Simulation summary

TaPd2Cu (space group P4/mmm), (110) surface, 6.0 Å film | r²SCAN | mean nearest-neighbour distance: 2.654 Å | distance between the top and bottom atomic planes of the slab: 4.003 Å | shortest interatomic contact: 2.594 Å
Sc4HfCu5 (space group P4/mmm), (101) surface, 9.4 Å film | MS1 | D(E) averaged from about 0.2 eV below to about 0.2 eV above E_F: 0.866 states/eV per atom